crystal	system	functional	result
α-cristobalite SiO2(101) slab terminated by 4.9 single Si–OH groups per nm² of surface	etch step (*CH2)2(*O)SiF + HF(g) + NH3(g) → (*CH2)2SiF2 + *OH + NH3(g) (HF breaking the Si-O back bond, with NH3 as the proton's relay; CH2 in place of two of the site's O neighbours), periodic slab with a lateral area of 1.63 nm²	r2SCAN+rVV10	zero-point vibrational energy (ZPVE) correction to the barrier height from the adsorbed state 0.12 eV; ZPE correction to the transition-state energy relative to the separated reactants 0.27 eV; E_coads(with ZPE) − E_coads(without ZPE) for both molecules before reaction 0.15 eV; ΔZPE of reaction (isolated reactants to isolated products) 0.09 eV
Ge(111), with one H on each top Ge atom	etch step (*Ge)SiCl3 + HCl(g) → *GeH + SiCl4(g) (HCl breaking the last Si-Ge back bond), 1.25 nm² cell	r2SCAN+rVV10	zero-point vibrational energy (ZPVE) correction to the barrier height from the adsorbed state -0.04 eV; ZPE correction to the transition-state energy relative to the separated reactants -0.03 eV; ΔZPE for reactant adsorption 0.02 eV; ΔZPE of reaction (isolated reactants to isolated products) 0.04 eV